Calculated properties

formula & space group & theory & result \\
\hline
(0001) hexagonal PtIn surface & P6/mmm & RPBE & DFT-RPBE COOH adsorption energy -0.14 eV; DFT-RPBE HCOO adsorption energy -0.69 eV; DFT-RPBE adsorption energy of COOH relative to that of HCOO 0.55 eV \\
(110) monoclinic Pt3Si surface & - & RPBE & DFT-RPBE COOH adsorption energy -0.81 eV; DFT-RPBE adsorption energy of COOH relative to that of HCOO -0.08 eV; DFT-RPBE HCOO adsorption energy -0.74 eV \\